r²SCAN+rVV10 run on Si0.78Al0.22O0.451N0.959 glass (remark: a learned potential made the glass) finished: harmonic heat capacity (500 K) = 0.968 J/(g K), harmonic heat capacity (600 K) = 1.04 J/(g K)
HSE06 run on Sr20Ti20O60 glass (at.%), In substitutional on Sr (In_Sr), avg. over sites (remark: this method failed its lab check; a learned potential made the glass) finished: effective correlation energy U (charge 0) = -0.83 eV
r²SCAN+rVV10 run on (B2O3)0.399(SiO2)0.601 glass (remark: a learned potential made the glass) finished: electronic dielectric constant = 2.14, static dielectric constant = 3.54
r²SCAN with HSE06's shift run on (Ta2O5)0.333(TiO2)0.667 glass (remark: a learned potential made the glass) finished: computed Tauc gap = 4.164 eV, refractive index at 633 nm = 2.276
r²SCAN+rVV10 run on amorphous Ge5Se95 (remark: a learned potential made the glass) finished: harmonic heat capacity (500 K) = 0.312 J/(g K), harmonic heat capacity (600 K) = 0.313 J/(g K)
r²SCAN+rVV10 run on amorphous Al76Si24 oxynitride with 48% N (remark: a learned potential made the glass) finished: density = 3.08 g/cm³
a learned potential run on (SiO2)0.658(Ta2O5)0.275(Y2O3)0.067 glass finished: density = 4.506 g/cm³, number density = 65.193 atoms/nm³, mean coordination of the cations = 4.785
r²SCAN run on amorphous Ta47Ti21W16Zr16 oxide (remark: a learned potential made the glass) finished: static dielectric constant = 19.249
HSE06 run on Hf18.18Si18.18N18.18O45.45 glass (at.%), N interstitial (N_i), avg. over sites, E_F = 0 at the VBM, N2 molecule reference (remark: this method failed its lab check in oxides; a learned potential made the glass) finished: formation energy (charge +1) = 0.46 eV, formation energy (charge 0) = 2.38 eV, formation energy (charge -1) = 4.57 eV, formation energy (charge -2) = 7.34 eV, formation energy (charge -3) = 9.21 eV
HSE06 run on amorphous Sc2O3, interstitial N, mean over sites (remark: this method failed its lab check; a learned potential made the glass; often metastable) finished: transition level above valence band (0/-2) = 2.99 eV, transition level below conduction band (0/-2) = 2.47 eV
r²SCAN+rVV10 run on (SnO2)0.419(In2O3)0.203(Ga2O3)0.149(WO3)0.23 glass (remark: a learned potential made the glass; this method failed its lab check; its conductivities tend to be low) finished: Allen-Feldman thermal conductivity at 300 K = 0.688 W/(m K), thermal diffusivity at 300 K = 0.292 mm²/s
r²SCAN+rVV10 run on amorphous Ge20Sb20Si14Te46 (remark: a learned potential made the glass) finished: harmonic heat capacity (500 K) = 0.241 J/(g K), harmonic heat capacity (600 K) = 0.242 J/(g K)
r²SCAN run on amorphous Fe52Co34B14 (remark: a learned potential made the glass) finished: density = 7.850 g/cm³, mean coordination = 12.41, mean bond length = 2.486 Å, formation energy = 0.028 eV/atom
r²SCAN+rVV10 run on (HfO2)0.53(TiO2)0.47 glass (remark: a learned potential made the glass) finished: density = 7.041 g/cm³, Young's modulus = 142.039 GPa, mean coordination of the cations = 6.137, mean bond length = 2.037 Å, formation energy = -3.528 eV/atom
r²SCAN with HSE06's shift run on amorphous Si53Ge32Ca15 oxide (remark: a learned potential made the glass) finished: computed Tauc gap = 5.547 eV, refractive index at 633 nm = 1.570
r²SCAN+rVV10 run on Hf0.54Al0.23Sr0.23O0.662N0.662 glass (remark: a learned potential made the glass) finished: electronic dielectric constant = 4.76, static dielectric constant = 18.2